First-principles data

| Formula | Case | Theory | Remark | Bulk-to-segregation-site energy difference for the solute, substitutional in bulk NiAl as reference (negative = exothermic segregation) [eV] |
|---|---|---|---|---|
| substitutional Cl on the Al sublattice at the Σ9 (221)/[1-10] STGB in CsCl-type NiAl | segregation site: most compressed Al, boundary area per solute atom = 0.74 nm² | r2SCAN meta-GGA | not checked against measurements | -0.82 |